compound; symmetry; functional; calculated largest energy gap near the Fermi level [eV]; calculated electronic gap between occupied and empty levels [eV]
monoclinic Bi₂Sb₂SeTe₅; Cm; HSE06; 0.435; 0.435